Simulation summary

Q: What does OFR2 give for CuInSrZn2 (No. 44) (in the SrAgZn2In lattice)?
A: The mean density of states in a window of roughly ±0.2 eV centred on E_F is 0.563 states/eV per atom.

Q: What does rVV10 give for MoNbS6V (No. 8)?
A: The mean density of states in a window of roughly ±0.2 eV centred on E_F is 0.459 states/eV per atom, the G_Hill is 30.94 GPa, the E_VRH is 77.96 GPa and the VRH Poisson's ratio is 0.260.